Calculated properties

La4N2Te2S (C2/m)
functional: r2SCAN+rVV10
conduction-band density-of-states effective mass: 1.3 m_0
effective density of states in the conduction band at 300 K: 3.8e+19 cm⁻³
gap to the next-higher conduction band: 1.22 eV
effective mass of a hole (m*h): 0.65 m_0
hole density-of-states effective mass: 1.1 m_0
effective density of states in the valence band at 300 K: 2.8e+19 cm⁻³

CrK₂Np₂S₆ (#12)
functional: r2SCAN+rVV10
conduction-band density-of-states effective mass: 5.0 m_0
effective density of states in the conduction band at 300 K: 2.8e+20 cm⁻³
energy separation to the next conduction band of the same spin: 0.10 eV
energy offset to the CBM of the other spin channel: 0.81 eV
effective mass of a hole (m*h): 4.6 m_0
hole density-of-states effective mass: 5.1 m_0